We ran r²SCAN+rVV10 on the reaction Si-O + NH3 → Si-NH2 + H-O of one molecule with one Si-O bond in bridged organosilica glass (SiCOH) with 25% CH2 and 75% O bridges (simulated as Si32C16O48H32) (at one 1.64 Å bond picked as typical, with the attacked Si bonded to 2 O and 2 C, and the leaving O to 2 Si at an angle of 131° to the bond, before the molecule comes) (remark: the glass is a bond-switching model) and found that its Bader charge of the attacked Si is 3.03 e and its Bader charge of the leaving O is -1.64 e.
When the reaction Si-N + NH3 → Si-NH2 + H-N of one molecule with one Si-N bond in Si2N2O (amorphous) (at one 1.72 Å bond picked as typical, with the attacked Si bonded to 4 N, and the leaving N to 3 Si at angles of 118° and 128° to the bond, before the molecule comes) is calculated with r²SCAN+rVV10 (remark: a learned potential made the glass), the Bader charge of the attacked Si is 3.10 e and the Bader charge of the leaving N is -2.32 e.
We ran r²SCAN+rVV10 on the reaction Si-CH3 + H2S → Si-SH + CH4 of one molecule with one Si-CH3 bond in hydrogenated a-SiCN containing 39 atom % H (Si36N22C28H54 supercell) (at one 1.87 Å bond picked as typical, with the attacked Si bonded to 1 H and 3 C, and the leaving C to 3 H and 1 Si at angles of 105°, 113° and 114° to the bond, in the product) (remark: the glass is a bond-switching model) and found that its Bader charge of the attacked Si is 2.69 e and its Bader charge of the molecule's S is -0.67 e.
When the reaction Si-C + HF → Si-F + H-C of one molecule with one Si-C bond in H-free a-SiO_xC_y with 9 at.% C (cell composition Si42C10O64) (at one 1.97 Å bond picked for a low transition state, with the attacked Si bonded to 2 O and 2 C, and the leaving C to 4 Si at angles of 84°, 104° and 129° to the bond, before the molecule comes) is calculated with r²SCAN+rVV10 (remark: the glass is a bond-switching model), the Bader charge of the attacked Si is 3.02 e and the Bader charge of the leaving C is -2.68 e.
When the reaction Si-C + H2O → Si-OH + H-C of one molecule with one Si-C bond in amorphous SiBCN with 8% H (modelled as Si28B24N54C8H10) (at one 1.93 Å bond picked for a low transition state, with the attacked Si bonded to 3 N and 1 C, and the leaving C to 2 B and 2 Si at angles of 95°, 112° and 129° to the bond, at the transition state) is calculated with r²SCAN+rVV10 (remark: the glass is a bond-switching model; other bonds change too; a higher saddle may lie on the way), the Bader charge of the attacked Si is 3.10 e, the Bader charge of the leaving C is -2.46 e, the Bader charge of the molecule's O is -1.47 e and the Bader charge of the transferred H is 0.61 e.
When the reaction Si-O + H2O → Si-OH + H-O of one molecule with one Si-O bond in HfSiO4 (amorphous) (at one 1.59 Å bond picked for a low transition state, with the attacked Si bonded to 4 O, and the leaving O to 1 Si and 1 Hf at an angle of 117° to the bond, in the product) is calculated with r²SCAN+rVV10 (remark: a learned potential made the glass; other bonds change too; the attacked bond doesn't fully break), the Bader charge of the attacked Si is 3.25 e, the Bader charge of the leaving O is -1.43 e, the Bader charge of the molecule's O is -1.38 e and the Bader charge of the transferred H is 0.70 e.
We ran r²SCAN+rVV10 on the reaction Si-O + H2O → Si-OH + H-O of one molecule with one Si-O bond in Si22C22O33H66 supercell representing low-k OSG (SiCOH) with one terminal methyl per Si (at one 1.62 Å bond picked as typical, with the attacked Si bonded to 3 O and 1 C, and the leaving O to 2 Si at an angle of 168° to the bond, before the molecule comes) (remark: the glass is a bond-switching model) and found that its Bader charge of the attacked Si is 3.17 e and its Bader charge of the leaving O is -1.66 e.
When the reaction Si-Si + HF → Si-F + H-Si of one molecule with one Si-Si bond in silicon-rich hydrogenated amorphous silicon nitride (SiN:H) with 13% H (modelled as Si52N56H16) (at one 2.34 Å bond picked as typical, with the attacked Si bonded to 3 N and 1 Si, and the leaving Si to 3 N and 1 Si at angles of 94°, 101° and 129° to the bond, at the transition state) is calculated with r²SCAN+rVV10 (remark: the glass is a bond-switching model; other bonds change too; the highest of 2 saddles), the Bader charge of the attacked Si is 2.76 e, the Bader charge of the leaving Si is 2.64 e, the Bader charge of the molecule's F is -0.75 e and the Bader charge of the transferred H is -0.18 e.
When the reaction Si-O + NH3 → Si-NH2 + H-O of one molecule with one Si-O bond in SiOₓ glass (x = 1.75, simulated as Si40O70) (at one 1.61 Å bond picked as typical, with the attacked Si bonded to 4 O, and the leaving O to 2 Si at an angle of 142° to the bond, before the molecule comes) is calculated with r²SCAN+rVV10 (remark: the glass is a bond-switching model), the Bader charge of the attacked Si is 3.26 e and the Bader charge of the leaving O is -1.64 e.
We ran r²SCAN+rVV10 on the reaction Si-O + HCl → Si-Cl + H-O of one molecule with one Si-O bond in porous OSG (SiCOH) with CH3/Si = 2/3 (Si27C18O45H54 cell) (at one 1.63 Å bond picked for a low product, with the attacked Si bonded to 3 O and 1 C, and the leaving O to 2 Si at an angle of 151° to the bond, with the molecule beside it, before it reacts) (remark: the glass is a bond-switching model) and found that its Bader charge of the attacked Si is 3.15 e, its Bader charge of the leaving O is -1.63 e, its Bader charge of the molecule's Cl is -0.40 e and its Bader charge of the transferred H is 0.37 e.
When the reaction Si-O + H2 → Si-H + H-O of one molecule with one Si-O bond in amorphous Si36F8O68 representing fluorosilicate glass (SiOF) with 7 at.% F (at one 1.62 Å bond picked for a low transition state, with the attacked Si bonded to 1 F and 3 O, and the leaving O to 2 Si at an angle of 135° to the bond, at the transition state) is calculated with r²SCAN+rVV10 (remark: the glass is a bond-switching model), the Bader charge of the attacked Si is 3.22 e, the Bader charge of the leaving O is -1.53 e, the Bader charge of the molecule's attacking H is -0.49 e and the Bader charge of the transferred H is 0.45 e.
When the reaction Si-OH + HF → Si-F + H2O of one molecule with one Si-OH bond in a-SiO2 with OH:Si = 1:6 (Si36O75H6 cell) (at one 1.6 Å bond picked for a low product, with the attacked Si bonded to 4 O, and the leaving O to 1 H and 1 Si at an angle of 118° to the bond, at the transition state) is calculated with r²SCAN+rVV10 (remark: the glass is a bond-switching model; the highest of 2 saddles), the Bader charge of the attacked Si is 3.27 e, the Bader charge of the leaving O is -1.43 e, the Bader charge of the molecule's F is -0.81 e and the Bader charge of the transferred H is 0.69 e.
When the reaction Si-H + NH3 → Si-NH2 + H2 of one molecule with one Si-H bond in hydrogenated amorphous silicon carbide (SiC:H) with 42% H (modelled as Si40C44H60) (at one 1.49 Å bond picked as typical, with the attacked Si bonded to 1 H, 2 C and 1 Si, and the leaving H to 1 Si, at the transition state) is calculated with r²SCAN+rVV10 (remark: the glass is a bond-switching model), the Bader charge of the attacked Si is 1.66 e, the Bader charge of the leaving H is -0.49 e, the Bader charge of the molecule's N is -1.48 e and the Bader charge of the transferred H is 0.37 e.
When the reaction Si-H + HF → Si-F + H2 of one molecule with one Si-H bond in amorphous H12Si108 (a-Si:H, 10 at.% H) (at one 1.49 Å bond picked for a low transition state, with the attacked Si bonded to H at 1.49, H at 1.49, Si at 2.30 and Si at 2.30 Å, and the leaving H to Si at 1.49 Å, the 1st of 2 such, before the molecule comes) is calculated with r²SCAN+rVV10 (remark: a learned potential made the glass), the Bader charge of the attacked Si is 1.36 e and the Bader charge of the leaving H is -0.65 e.
When the reaction Si-O + HF → Si-F + H-O of one molecule with one Si-O bond in amorphous MgSiO3 (at one 1.7 Å bond picked as typical, with the attacked Si bonded to 4 O, and the leaving O to 2 Si and 1 Mg at angles of 110° and 111° to the bond, with the molecule beside it, before it reacts) is calculated with r²SCAN+rVV10 (remark: a learned potential made the glass), the Bader charge of the attacked Si is 3.21 e, the Bader charge of the leaving O is -1.63 e, the Bader charge of the molecule's F is -0.84 e and the Bader charge of the transferred H is 0.74 e.
We ran r²SCAN+rVV10 on the reaction Si-O + H2O → Si-OH + H-O of one molecule with one Si-O bond in amorphous SiOCN with 11% H (modelled as Si40O40N18C10H14) (at one 1.68 Å bond picked for a low transition state, with the attacked Si bonded to 2 O and 2 C, and the leaving O to 2 Si at an angle of 133° to the bond, in the product) (remark: the glass is a bond-switching model; the attacked bond doesn't fully break) and found that its Bader charge of the attacked Si is 3.01 e, its Bader charge of the leaving O is -1.50 e, its Bader charge of the molecule's O is -1.47 e and its Bader charge of the transferred H is 0.65 e.
We ran r²SCAN+rVV10 on the reaction Si-O + H2O → Si-OH + H-O of one molecule with one Si-O bond in Zn2SiO4 (amorphous) (at one 1.6 Å bond picked for a low transition state, with the attacked Si bonded to 4 O, and the leaving O to 1 Si and 1 Zn at an angle of 109° to the bond, at the transition state) (remark: a learned potential made the glass; other bonds change too; the highest of 2 saddles) and found that its Bader charge of the attacked Si is 3.22 e, its Bader charge of the leaving O is -1.46 e, its Bader charge of the molecule's O is -1.29 e and its Bader charge of the transferred H is 0.68 e.
When the reaction Si-O + HF → Si-F + H-O of one molecule with one Si-O bond in low-density a-SiO2 (at one 1.62 Å bond picked for a low transition state, with the attacked Si bonded to 4 O, and the leaving O to 2 Si at an angle of 129° to the bond, in the product) is calculated with r²SCAN+rVV10 (remark: the glass is a bond-switching model; the attacked bond doesn't fully break), the Bader charge of the attacked Si is 3.28 e, the Bader charge of the leaving O is -1.50 e, the Bader charge of the molecule's F is -0.84 e and the Bader charge of the transferred H is 0.68 e.
We ran r²SCAN+rVV10 on the reaction Si-N + NH3 → Si-NH2 + H-N of one molecule with one Si-N bond in amorphous Hf2Si2O5N2 (at one 1.78 Å bond picked for a low transition state, with the attacked Si bonded to 2 O and 2 N, and the leaving N to 1 Si and 3 Hf at angles of 98°, 112° and 136° to the bond, in the product) (remark: a learned potential made the glass; other bonds change too) and found that its Bader charge of the attacked Si is 3.18 e, its Bader charge of the leaving N is -1.68 e, its Bader charge of the molecule's N is -1.67 e and its Bader charge of the transferred H is 0.45 e.
When the reaction Si-O + H2O → Si-OH + H-O of one molecule with one Si-O bond in P-doped silica glass (PSG, atomic P/Si = 1/8, Si32P4O74 supercell) (at one 1.62 Å bond picked as typical, with the attacked Si bonded to 4 O, and the leaving O to 2 Si at an angle of 137° to the bond, in the product) is calculated with r²SCAN+rVV10 (remark: the glass is a bond-switching model), the Bader charge of the attacked Si is 3.25 e, the Bader charge of the leaving O is -1.50 e, the Bader charge of the molecule's O is -1.50 e and the Bader charge of the transferred H is 0.69 e.
When the reaction Si-N + CH3OH → Si-OCH3 + H-N of one molecule with one Si-N bond in amorphous SiN:H network in which H makes up 20% of the atoms (Si44N62H26 cell) (at one 1.79 Å bond picked for a low transition state, with the attacked Si bonded to 1 H and 3 N, and the leaving N to 1 H and 2 Si at angles of 119° and 126° to the bond, before the molecule comes) is calculated with r²SCAN+rVV10 (remark: the glass is a bond-switching model), the Bader charge of the attacked Si is 3.00 e and the Bader charge of the leaving N is -1.95 e.
When the reaction Si-O + H2 → Si-H + H-O of one molecule with one Si-O bond in BPSG with an atomic ratio B:P:Si = 3:2:14 (modeled as Si28B6P4O75) (at one 1.61 Å bond picked as typical, with the attacked Si bonded to 4 O, and the leaving O to 2 Si at an angle of 137° to the bond, with the molecule beside it, before it reacts) is calculated with r²SCAN+rVV10 (remark: the glass is a bond-switching model), the Bader charge of the attacked Si is 3.27 e, the Bader charge of the leaving O is -1.63 e, the Bader charge of the molecule's attacking H is 0.01 e and the Bader charge of the transferred H is 0.00 e.
We ran r²SCAN+rVV10 on the reaction Si-H + HF → Si-F + H2 of one molecule with one Si-H bond in hydrogenated amorphous silicon carbonitride (SiCN:H) with 21% H (modelled as Si46N32C26H28) (at one 1.49 Å bond picked as typical, with the attacked Si bonded to H at 1.49, N at 1.80, C at 1.88 and C at 1.96 Å, and the leaving H to 1 Si, with the molecule beside it, before it reacts) (remark: the glass is a bond-switching model) and found that its Bader charge of the attacked Si is 2.76 e, its Bader charge of the leaving H is -0.64 e, its Bader charge of the molecule's F is -0.80 e and its Bader charge of the transferred H is 0.66 e.